DFT results

formula & symmetry & functional & result \\
\hline
W$_{2}$GeSi$_{3}$ & C2/m & SevenNet-0 (machine-learned potential) & Voigt–Reuss–Hill shear modulus 58.96 GPa; Young's modulus E in the Hill approximation 160.4 GPa \\
Sc$_{4}$InGaN$_{6}$ & C2/m & PET-OMat-S+D3(BJ) (machine-learned potential) & Voigt–Reuss–Hill shear modulus 114.7 GPa; Young's modulus E in the Hill approximation 289.0 GPa \\
W$_{2}$Ta$_{2}$Ge$_{3}$Si$_{5}$ & Pm & SevenNet-0 (machine-learned potential) & Voigt–Reuss–Hill shear modulus 53.32 GPa; Young's modulus E in the Hill approximation 144.7 GPa \\
Ag2VNbO6 & R3 & PET-OMat-S (machine-learned potential) & Voigt–Reuss–Hill shear modulus 15.80 GPa; Young's modulus E in the Hill approximation 45.06 GPa; C$_{11}$ 163.5 GPa; C$_{12}$ 93.28 GPa; C$_{13}$ 62.73 GPa; C$_{33}$ 153.2 GPa \\